DFT results

Experiment gives SiC (R3m) a band gap of 3.0 eV (15R, indirect). With HSE, we obtain for 15R-carborundum in R3m, #160 a calculated largest eigenvalue gap in the neighborhood of the Fermi level of 2.859 eV and a calculated gap between the highest occupied and lowest unoccupied levels of 2.859 eV.
With GGA-PBE, we obtain for a NiPdSi2(100) slab in Pmn21, #31 (thickness t = 5.1 Å) a surface energy of 1.40 J/m².
As measured, CsHSO4 (P21/c) has a formation enthalpy of -1158.1 kJ/mol (298 K). Calculations on monoclinic caesium hydrogen sulfate with SevenNet-0 (machine-learned potential) yield a ΔEf of -1.62 eV atom⁻¹.
Calculations on Ti substituting for Ta in Ta3CN2 in R32 (1 in 12) with r²SCAN yield a ΔE_sub of -0.09 eV.
With r2SCAN+D3(BJ), we obtain for TiHfS4 in P2/m, #10 a cell volume per atom of 20.6 Å³ per atom.
With PBE+D3(BJ), we obtain for an I substitutional on Te (next to 3 V) in VWS2Te2 in P3m1, #156 (1/8 substitution) (remark: doubtful) an average DOS within approximately ±0.4 eV of the Fermi level of 0.344 states/eV per atom and a spin polarisation of the electronic states near the Fermi level of -21.62 %.
Calculations on SrBiSbO6 in P312 with SevenNet-l3i5 (machine-learned potential) yield a ΔEf of -1.64 eV atom⁻¹.
Calculations on Be4Ag3LiP4 in I4mm, #107 with GGA-PBE yield a ΔEf of -0.18 eV atom⁻¹.
With MEAM (force field), we obtain for a CoFe2(100) slab in Fmmm, #69 (thickness t = 7.1 Å) a surface energy of 2.39 J/m².
With DFT-LDA, we obtain for a sheet of BiAsSe2Te in R3m (1 layer) an electron effective mass of 0.09 m0.
With GGA-PBEsol, we obtain for the (001) surface of FeCoSi4 in C2/m (19.3 Å film) (remark: doubtful: the reference from which the result counts may be unsound) a surface energy of 2.23 J/m².
Calculations on a neutral vacancy on the O sublattice in alpha-plumbous oxide (biaxially strained by -1.5% in the (001) plane, supercell of 32 atoms, oxygen-rich) with rev-vdW-DF2 yield a formation enthalpy of 3.64 eV.